Within PET-MAD-S 1.6 (machine-learned potential), InGaAlSb3 (P3m1) is found to have a bulk modulus of 47 GPa.
Within DFT (r2SCAN), HfMnInF₇ (#63) is found to have a net moment of 0.50 μB/atom.